{"compound": "α-Al2O3", "space_group": "R-3c", "system": "Re on Al's site, charge +1, spin 3/2, about C3 symmetry, nucleus: Al with 6 O at 1.84 to 1.99 Å, 3.56 Å from the atom with the most spin, mean of 3 alike", "method": "HSE06", "²⁷Al quadrupolar coupling constant [MHz]": 2.80, "quadrupolar asymmetry parameter η_Q": 0.69, "N↑ − N↓ in the atom's Voronoi cell [electrons]": 0.005, "l = 0 projected spin population in the atom's PAW sphere [electrons]": 0.001, "p-orbital spin population in the atom's PAW sphere [electrons]": 0.002, "d-orbital spin population in the atom's PAW sphere [electrons]": 0.001}
{"compound": "w-AlN", "system": "pair made of a Hf dopant on an Al site and a Zn dopant on an Al site, charge +1, spin 1/2, about Cs symmetry, nucleus: Al with 4 N at 1.87 to 1.90 Å, 1.9 Å from the atom with the most spin", "method": "PBEsol on HSE06 geometries", "²⁷Al quadrupolar coupling constant [MHz]": 4.14, "N↑ − N↓ in the atom's Voronoi cell [electrons]": 0.001}